Calculations on BaY3In4 in P4/mmm with PBE yield a formation energy of -0.48 eV per atom.

Calculations on Pt3Er5 in I4/mcm with r2SCAN yield a formation energy of -1.09 eV per atom.

Calculations on orthorhombic dicadmium stannate with r2SCAN yield a formation energy of -1.55 eV per atom.

With r2SCAN, we obtain for ThZn2Ge4O12 in C2/m a formation energy of -2.16 eV per atom.

With r2SCAN, we obtain for CaYPd2 in R3 a formation energy of -0.75 eV per atom.

Calculations on CaSbO2I in Cmmm with r2SCAN yield a formation energy of -2.00 eV per atom.

With r2SCAN, we obtain for NiCuBa2N2 in P-1 a formation energy of -0.53 eV per atom.

With r2SCAN, we obtain for YRu2 in Fd-3m a formation energy of -0.29 eV per atom.

With r2SCAN, we obtain for NaInO2 (sodium indate) in I41/amd a formation energy of -1.82 eV per atom.

With r²SCAN+rVV10, we obtain for SmCsS2 in R-3m a formation energy of -2.15 eV per atom.

With r²SCAN+rVV10, we obtain for SnLa3C in Pm-3m a formation energy of -0.63 eV per atom.

With optB86b-vdW, we obtain for TlGaS2 (thallium thiogallate) in I4/mcm a formation energy of -0.64 eV per atom.